{"compound": "NiCoSi4 (100)", "space_group": "#129", "system": "5.7 Å slab", "method": "GGA-PBE", "work function φ [eV]": 4.86}
{"compound": "ZrHf", "system": "slab cut parallel to the (11-20) plane, slab thickness of about 10 Å", "method": "GGA-PBEsol", "work function φ [eV]": 3.21}
{"compound": "MgCaSi", "system": "slab cut parallel to the (010) plane, ~9 Å thick, outermost Mg replaced by Pb", "method": "GGA-PBE", "work function φ [eV]": 3.51}
{"compound": "AlSc4N5 (100)", "space_group": "#12", "system": "9.0 Å slab", "method": "GGA-PBEsol", "work function φ [eV]": 3.41}
{"compound": "Al2CuCo (110)", "space_group": "#123", "system": "10.2 Å slab", "method": "r²SCAN", "remark": "doubtful", "work function φ [eV]": 4.67}
{"compound": "AgTi2", "system": "slab cut parallel to the (001) plane, slab thickness of about 12 Å", "method": "DFT-LDA", "work function φ [eV]": 4.27}
{"compound": "Mo3NaSe3 (0001)", "space_group": "#176", "system": "6.7 Å slab", "method": "GGA-PBEsol", "work function φ [eV]": 4.25}
{"compound": "Al2BN3", "system": "neutral vacant N site (VN) in a sheet, 24-atom simulation cell", "method": "PW91", "work function φ [eV]": 2.51}
{"compound": "half-Heusler PtMnSb (110)", "system": "8.8 Å slab", "method": "GGA-PBE", "work function φ [eV]": 4.49}
{"compound": "Co2Ir (100)", "space_group": "#71", "system": "3.9 Å slab", "method": "GGA-PBEsol", "remark": "doubtful", "work function φ [eV]": 4.79}
{"compound": "NiCo2Fe3 (11-20)", "space_group": "#164", "system": "8.0 Å slab", "method": "GGA-PBE", "work function φ [eV]": 4.78}
{"compound": "NiMo (110)", "space_group": "#129", "system": "11.1 Å slab", "method": "GGA-PBE", "work function φ [eV]": 4.85}
{"compound": "vaesite (NiS2)", "system": "(001) facet, 11.0 Å slab", "method": "r²SCAN", "work function φ [eV]": 4.97}
{"compound": "HfTiGeSi3", "space_group": "C2", "system": "(100) surface, 4.3 Å film", "method": "GGA-PBE", "work function φ [eV]": 4.13}
{"compound": "ZrAs2 (010)", "space_group": "#62", "system": "3.6 Å slab", "method": "DFT-LDA", "work function φ [eV]": 4.66}
{"compound": "Ti3Nb2N5", "space_group": "I4/mmm", "system": "(110) surface, 8.6 Å film", "method": "GGA-PBEsol", "work function φ [eV]": 2.97}
{"compound": "Al3Ag", "space_group": "Pm-3m", "system": "(111) surface, 9.4 Å film", "method": "RPBE", "work function φ [eV]": 3.83}
{"compound": "YSc2N3 (110)", "space_group": "#139", "system": "9.3 Å slab", "method": "GGA-PBE", "work function φ [eV]": 2.92}
{"compound": "ScLi (110)", "space_group": "#123", "system": "12.5 Å slab", "method": "AM05", "work function φ [eV]": 2.40}
{"compound": "InS", "system": "substitutional Sb on the S site (SbS) in a sheet, 25% Sb doping", "method": "r²SCAN+D3(BJ)", "remark": "doubtful", "work function φ [eV]": 6.36}
{"compound": "FeSi-type RuSi (001)", "space_group": "#198", "system": "4.7 Å slab", "method": "GGA-PBEsol", "work function φ [eV]": 4.71}
{"compound": "Ni2SrGe2 (101)", "space_group": "#139", "system": "7.7 Å slab", "method": "optB88-vdW", "work function φ [eV]": 4.38}
{"compound": "O3-FeNaO2 (11-20)", "system": "4.6 Å slab", "method": "GGA-PBE", "remark": "not the ground state", "work function φ [eV]": 3.30}
{"compound": "Pt2Si (100)", "space_group": "#139", "system": "9.9 Å slab", "method": "optB86b-vdW", "work function φ [eV]": 5.40, "expt.": "Pt2Si (I4/mmm): work function 5.6 eV (approximate mid-value of reported values)"}
{"compound": "W2Ti (100)", "space_group": "#69", "system": "4.8 Å slab", "method": "r²SCAN+rVV10", "work function φ [eV]": 3.68}
{"compound": "FeCo (010)", "space_group": "#65", "system": "8.0 Å slab", "method": "RPBE", "work function φ [eV]": 4.53}
{"compound": "hexagonal close-packed Pb (0001)", "system": "8.9 Å slab", "method": "GGA-PBE", "work function φ [eV]": 4.09, "expt.": "Pb (Fm-3m): work function 4.02 eV (mean of literature values)"}
{"compound": "NiPdCoMn (110)", "space_group": "#25", "system": "6.4 Å slab", "method": "GGA-PBEsol", "work function φ [eV]": 4.86}
{"compound": "MoWC (11-20)", "space_group": "#156", "system": "4.6 Å slab", "method": "WC", "work function φ [eV]": 3.92}
{"compound": "δ-Al3Ni2 (0001)", "system": "9.8 Å slab", "method": "vdW-DF-C09", "work function φ [eV]": 3.97}
{"compound": "FePTe3", "space_group": "#12", "system": "nanosheet, number of layers: 1", "method": "GGA-PBEsol", "remark": "doubtful", "work function φ [eV]": 4.73}
{"compound": "CoMnF4 (100)", "space_group": "#65", "system": "10.1 Å slab", "method": "GGA-PBEsol", "remark": "not the ground state", "work function φ [eV]": 5.24}